Calculated properties

Task: estimate the PBEsol on HSE06 geometries result for a vacancy of Ga next to interstitial H in wurtzite GaN (P63mc) (charge +1, spin 3/2, about Cs symmetry, nucleus: Ga with 4 N at 1.93 to 1.95 Å, 1.94 Å from the atom with the most spin) (remark: a state with opposed spins is lower; the ground state is unsure; the isotropic part lacks core polarization).
Answer: isotropic ⁶⁹Ga hyperfine coupling a -28.0 MHz and axial ⁶⁹Ga hyperfine coupling b (A∥ = a + 2b) -0.48 MHz

Task: estimate the PBEsol on HSE06 geometries result for the $\mathrm{As_{O}}$ defect in monoclinic Ga$_2$O$_3$ (charge +2, spin 1/2, on the O site with 3 Ga at a mean 1.91 Å, about C1 symmetry, nucleus: Ga with 3 O at 1.80 to 1.84 Å and 1 As at 2.31 Å, 2.31 Å from the atom with the most spin) (remark: this charge is never the stable one; the isotropic part lacks core polarization).
Answer: isotropic ⁶⁹Ga hyperfine coupling a -40.9 MHz and axial ⁶⁹Ga hyperfine coupling b (A∥ = a + 2b) 1.53 MHz